Simulation summary

DFT (r2SCAN) gives Ag4ScY (space group C2/m) (ε_biax = +1% in the (010) plane) a lowest Γ-point phonon frequency excluding acoustic modes (imaginary reported as negative) of 75.14 cm⁻¹.
DFT (PBEsol) gives AlMoNi2 (space group P4/mmm) (+1.5% shear, axes [110] and [001]) (remark: without LO-TO splitting) an ω_max(Γ) of 333 cm⁻¹.